orthorhombic Co$_{4}$Ir$_{2}$TaV$_{3}$ [Cmmm] by BEEF-vdW (remark: doubtful: it includes the strain energy of another functional's geometry) -> total energy with respect to the Amm2-ordered phase -17.87 meV/atom